1. La2Pd2Au3(001) (C2/m), 6.7 Å film: DFT (PBEsol) work function φ 4.66 eV
2. RhPtNiGa(110) (F-43m), 4.2 Å film: DFT (PBEsol) work function φ 5.05 eV
3. ScNi2Al (Fm-3m), (110) surface, 6.3 Å film: DFT (r2SCAN) work function φ 4.08 eV
4. Cs2NaTiBr6(110) (Fm-3m), 15.4 Å film: DFT-LDA work function φ 4.09 eV
5. InCrS3, Sb at the S position (next to 1 Cr and 2 In) in a sheet, 1 in 12: vdW-DF-C09 (remark: doubtful) work function φ 5.61 eV
6. AgAuPdSn(11-20) (P3m1), 4.6 Å film: TM work function φ 4.63 eV
7. Ru3Co2Ni2(010) (Cm), 6.4 Å film: DFT (r2SCAN) (remark: doubtful) work function φ 4.49 eV
8. Ru4RhAl5, (110) film, about 9 Å thick ({310} on the underlying cubic axes), with Pt for the outermost Al: rev-vdW-DF2 work function φ 5.15 eV
9. Ni4Cu5(110) (I4/mmm), 10.5 Å film: hybrid DFT (HSE06) (remark: doubtful) work function φ 4.30 eV
10. SrAgCrTe3 (P21/m), (010) surface, 6.3 Å film: hybrid DFT (HSE06) work function φ 4.40 eV
11. Ta5Se2, neutral missing Se atom in a sheet, 28-atom cell: AM05 (remark: doubtful) work function φ 3.78 eV
12. Zr5TiC6 (C2/m), (100) surface, 13.8 Å film: HISS work function φ 4.16 eV
13. TaMoSe4 (Pm), two-dimensional structure, 3 layers: DFT-LDA (remark: doubtful) work function φ 5.93 eV
14. Sc3CoAg2(010) (Cmmm), 20.5 Å film: hybrid DFT (HSE06) work function φ 3.37 eV
15. BaCu2Al, film, in (11-20) orientation,, about 13 Å thick (on the ordered crystal's own axes), with Ca for the outermost Ba: WC work function φ 3.48 eV
16. Mg3IrGa3Ge2 (P-62m), (10-10) surface, 5.9 Å film: DFT (r2SCAN) work function φ 4.30 eV
17. TaNiGa (P-6m2), (11-20) surface, 4.1 Å film: optPBE-vdW work function φ 4.63 eV
18. Fe5Zn (Cmmm), (010) surface, 5.9 Å film: DFT (r2SCAN) work function φ 4.78 eV
19. AuCoS2(010) (P2/c), 16.6 Å film: DFT-LDA work function φ 5.22 eV
20. Nb4V2Mo3(10-10) (P-3m1), 7.8 Å film: hybrid DFT (HSE06) work function φ 3.79 eV
21. ZrGe(010) (Cmcm), 5.0 Å film: GAM work function φ 3.35 eV
22. K2TcCl6, (111) film, about 11 Å thick: vdW-DF3-opt1 work function φ 5.45 eV
23. Au2AgZn (P4/mmm), (110) surface, 10.4 Å film: BEEF-vdW (remark: doubtful) work function φ 4.72 eV
24. PtCu4(110) (I4/mmm), 3.9 Å film: DFT (r2SCAN) work function φ 5.09 eV
25. CoPt3Cu2(110) (Pmm2), 6.5 Å film: DFT (r2SCAN) work function φ 5.25 eV
26. NbV3Te8 (R-3m), two-dimensional structure, 1 layer: HSE06+D3(BJ) (remark: doubtful: the cells may differ in a second way, such as a distortion that only some of them made, so their differences needn't come from the stated change) work function φ 4.98 eV
27. PdAg4Zn5(101) (P4/mmm), 9.1 Å film: DFT-LDA work function φ 3.88 eV
28. BaCuZn2(11-20) (R-3m), 8.5 Å film: SOGGA work function φ 2.78 eV
29. MgIn2(010) (Cm), 10.0 Å film: DFT (PBEsol) work function φ 3.73 eV
30. UPd2Ge2 (I4/mmm), (100) surface, 6.1 Å film: DFT-LDA (remark: not the ground state) work function φ 4.37 eV
31. NiAu2Zn, film, in (110) orientation,, about 8 Å thick: WC work function φ 4.67 eV
32. TaRuRhGe(100) (I-4m2), 6.0 Å film: hybrid DFT (HSE06) work function φ 4.54 eV